DFT results

Q: What does LDA give for Nb substituting for U (next to 2 Fe and 12 Si) in monoclinic Fe2U3Si7 (P2/m, #10) (on 1 of 6 sublattice sites) (remark: doubtful: it includes the strain energy of another functional's geometry)?
A: The substitutional energy is 0.71 eV.